Formula	Symmetry	Case	Theory	Result
cubic PbRaO3	Pm-3m	-	r²SCAN	density 9.78 g/cm³; energy above competing phases -25 meV/atom; cohesive energy 4.38 eV/atom; states at Fermi level 0.13 per eV per atom
TlCu2VTe4	Cc	temperature: 300	Boltzmann equation in PET-MAD, on a structure that the potential relaxed and DFT didn't	share of the lattice thermal conductivity that is tunnelling between modes at 300 K by the Boltzmann equation in a learned potential 40.98 %; share of the heat-carrying phonons' scattering that is by four-phonon collisions at 300 K by the Boltzmann equation in a learned potential 21.1 %; free path beyond which half of the heat is carried at 300 K by the Boltzmann equation in a learned potential 1.5 nm; lattice thermal conductivity along a at 300 K by the Boltzmann equation in a learned potential 0.18 W/(m K); lattice thermal conductivity along b at 300 K by the Boltzmann equation in a learned potential 0.11 W/(m K); lattice thermal conductivity along c at 300 K by the Boltzmann equation in a learned potential 0.34 W/(m K)